First-principles data

## BaCu(11-20) [R-3m], film thickness 4.4 Å
rev-vdW-DF2 results
remark: doubtful: it includes the strain energy of another functional's geometry
E_surf: 0.57 J/m^2

## RhPt(110) [P4/nmm], film thickness 7.7 Å
PET-MAD-S 1.6 (machine-learned potential) results
E_surf: 2.31 J/m^2

## scandium(III) telluride(10-10) [R-3], film thickness 8.1 Å
DFT-LDA results
remark: doubtful: it includes the strain energy of another functional's geometry
E_surf: 0.63 J/m^2

## LaHg2(11-20) [P6/mmm], film thickness 7.5 Å
DFT (r2SCAN) results
E_surf: 0.93 J/m^2

## Pt5Cu(100) [C2/m], film thickness 11.6 Å
DFT (PBEsol) results
E_surf: 2.13 J/m^2

## ordered In0.5Ga1.5NSb(010) [Cm], film thickness 5.7 Å
r²SCAN+SOC results
remark: doubtful: it includes the strain energy of another functional's geometry
E_surf: 0.46 J/m^2

## BaMgAg(001) [Pnma], film thickness 17.9 Å
r²SCAN+SOC results
remark: doubtful: it includes the strain energy of another functional's geometry
E_surf: 0.56 J/m^2

## Ti2VSi2Ge(100) [Cmmm], film thickness 10.6 Å
r²SCAN+rVV10 results
E_surf: 1.79 J/m^2

## CdHg2Te3(100) [I-4m2], film thickness 6.9 Å
DFT (PBEsol) results
E_surf: 0.22 J/m^2

## La2In [Pnma], (010) surface, 8.3 Å film
r²SCAN+SOC results
remark: doubtful: it includes the strain energy of another functional's geometry
E_surf: 0.81 J/m^2

## Sc2HfRu3(101) [P4/mmm], film thickness 6.0 Å
DFT (PBEsol) results
E_surf: 2.55 J/m^2

## Ti3Ru2(101) [P4/mmm], film thickness 11.9 Å
rMS-RPBEl results
remark: doubtful: it includes the strain energy of another functional's geometry
E_surf: 2.82 J/m^2

## Cr8N(100) [P42/mnm], film thickness 4.1 Å
SevenNet-l3i5 (machine-learned potential) results
E_surf: 3.51 J/m^2

## In3BiTe(010) [P21/m], film thickness 9.4 Å
vdW-DF-cx results
remark: doubtful: it includes the strain energy of another functional's geometry
E_surf: 0.41 J/m^2

## La3Pt2NiSn3(10-10) [P-62m], film thickness 6.6 Å
HSEsol results
remark: doubtful: it includes the strain energy of another functional's geometry
E_surf: 1.30 J/m^2

## In2MnZr2S6 [C2/m], (010) surface, 10.9 Å film
r²SCAN+rVV10 results
remark: not the ground state; doubtful: it includes the strain energy of another functional's geometry
E_surf: 0.93 J/m^2

## Nb3Au2 [I4/mmm], (110) surface, 7.2 Å film
PET-OMAD-S (machine-learned potential) results
E_surf: 1.85 J/m^2

## L12 PdCu3(311) [Pm-3m], film thickness 5.5 Å
DFT (PBEsol) results
E_surf: 1.97 J/m^2

## Li2HgHF6(100) [C2/m], film thickness 11.2 Å
DFT (PBEsol) results
E_surf: 0.20 J/m^2

## Ir6Zn5Ge(010) [Cmmm], film thickness 19.1 Å
DFT-LDA results
remark: doubtful: it includes the strain energy of another functional's geometry
E_surf: 2.59 J/m^2

## HfNbN2(010) [Pbcm], film thickness 10.5 Å
MACE-MPA-0 (machine-learned potential) results
E_surf: 1.80 J/m^2

## YScO4 [Cm], (010) surface, 8.9 Å film
DFT (PBEsol) results
E_surf: 1.31 J/m^2

## TiTa2Mo3(110) [P4/mmm], film thickness 4.5 Å
PET-OMat-S (machine-learned potential) results
E_surf: 2.34 J/m^2

## magnesium sesquicarbide(100) [C2/m], film thickness 18.6 Å
DFT-LDA results
remark: doubtful: it includes the strain energy of another functional's geometry
E_surf: 1.98 J/m^2